Simulation summary

| Formula | Case | Functional | Remark | Result |
|---|---|---|---|---|
| SiCl4 adsorbed on α-quartz SiO2(10-10) with 7.6 vicinal silanols per nm² | coverage 0.76 per nm², intact | CCSD(T)-corrected RPA+rSE//r2SCAN+rVV10 | not checked against measurements | binding energy to the surface (negative if bound) -0.33 eV |
| 4H-SiC | Mo in an interstitial position, in its lowest form at each charge | r2SCAN meta-GGA | the spin is unsure; not checked against measurements | algebraically smallest eigenvalue of Pij, the elastic dipole tensor, in the +2 charge state with EF at the valence-band edge (positive if the crystal expands) 9.1 eV; middle eigenvalue of the elastic dipole tensor, charge state +2, EF at the valence band maximum (positive for lattice expansion) 25.6 eV; largest elastic dipole eigenvalue at charge +2, Fermi energy at the valence-band maximum (positive if the lattice expands) 29.9 eV |
| a-HfO2 slab with 6.7 surface OH per nm² | H2O adsorbed on a full inhibitor layer of chlorotrimethylsilane (bound by SiMe3Cl + H* → SiC3H9* + HCl; 2.5 per nm²), 1.19 nm² cell | optB88-vdW//r2SCAN+rVV10 | r2SCAN+rVV10 missed its lab check on layers' densities and losses; one patch of a glass that a learned potential made | non-dissociative adsorption energy (negative if bound) -0.95 eV |
| native-oxide model for ruthenium consisting of a disordered RuO2 layer on Ru(0001) with 3.8 OH per square nanometre | HfCl4 adsorbed on a full inhibitor layer of acetic acid (bound by AcOH + OH* → C2H3O2* + H2O; 3.8 per nm²), 1.57 nm² cell | transition-state theory on optB88-vdW//r2SCAN+rVV10 | not checked against measurements; its electronic state is in doubt; one patch of a glass that a learned potential made; with estimated vibrations | Arrhenius Ea for molecular desorption at 250 °C 1.79 eV; base-10 logarithm of the rate constant for desorption of the intact molecule in s⁻¹ at 150 °C -2.6; base-10 logarithm of the rate constant for desorption of the intact molecule in s⁻¹ at 250 °C 1.5; base-10 logarithm of the rate constant for desorption of the intact molecule in s⁻¹ at 350 °C 4.2 |